DFT results

Ca2 Rh3 Zn1 (R3̄m), Vac_Zn⁰, 24-atom simulation cell, with respect to the elemental phases by r2SCAN meta-GGA → energy of formation 2.38 eV
Hg1 La1 Pd4 (F4̄3m) by MACE-MPA-0 (machine-learned potential) → E_form -0.64 eV atom⁻¹
Al3 Co2 (I4/mmm), (101) surface plane, film thickness 8.6 Å by HISS → density of electronic states g(E) within roughly 0.2 eV on either side of the Fermi level 0.227 states/eV per atom, spin polarization near EF 21.64 %, largest local magnetic moment (spin contribution) 1.687 Bohr magnetons
Zn2SeTe (Cm) by HISS → computed smallest direct gap 2.353 eV, harmonic mean of the directional hole effective masses 0.284 m0 [observed: ZnSe0.5Te0.5 (alloy, F-43m): band gap = 2.12 eV]
Ag5 Au1 (P4/mmm), (110) surface plane, film thickness 4.1 Å by PET-OMAD-S (machine-learned potential) → specific surface energy 1.19 J/m2
Ni2 Rh1 Ta1 (Amm2) by N12 → density of electronic states g(E) within roughly 0.4 eV on either side of the Fermi level 0.483 states/eV per atom
Ba1 Ga2 Pt2 (I4/mmm), La_Ba, substituted fraction x = 1/5 by r2SCAN+SOC → density of electronic states g(E) within roughly 0.4 eV on either side of the Fermi level 0.535 states/eV per atom
HfZr5NbN7 (R3m), neutral Hf-on-Zr antisite (site 1 of 5), 42-atom cell by HSE06 hybrid DFT → density of electronic states g(E) within roughly 0.4 eV on either side of the Fermi level 0.278 states/eV per atom
Fe (P6/mmm), (11-20) surface, 9.5 Å film by DFT (PBEsol) (remark: doubtful) → net magnetization 0.26 μB per atom
Al3 Sn1 V12 (Fm3̄) by r2SCAN meta-GGA → theoretical density 5.986 g/cc, avg. NN distance rNN 2.470 Å, lattice parameter a 9.654 Å, avg. distance from Sn to its 12 NNs 2.789 Å, avg. distance from Al to its 12 NNs 2.670 Å
Ti2TaMn (P4/mmm), (110) surface, 16.8 Å film by HISS → computed bandgap 0.00 eV
P4 Ru6 Sc1 (P6̄m2), Vac_Ru⁰ (4-fold site), calculated in a cell of 33 atoms by DFT (PBEsol) → density of electronic states g(E) within roughly 0.4 eV on either side of the Fermi level 0.512 states/eV per atom
Ca1 I1 P1 Sr1 (R3m), Vac_P⁰, 28-atom simulation cell, with respect to the elemental phases by PET-OMat-S (machine-learned potential) → energy of formation 3.69 eV
Au2 Ba1 Ga1 Ge1 (P4/nmm), (100) surface plane, film thickness 4.6 Å by r2SCAN meta-GGA (remark: doubtful) → vacuum work function 2.94 eV
Al1 Au2 Ca2 (C2/c), (100) surface plane, film thickness 19.7 Å by r2SCAN+SOC → density of electronic states g(E) within roughly 0.2 eV on either side of the Fermi level 0.515 states/eV per atom
BaMgAg (Pnma), (001) surface, 17.9 Å film by DFT (PBEsol) (remark: doubtful) → density of electronic states g(E) within roughly 0.2 eV on either side of the Fermi level 0.756 states/eV per atom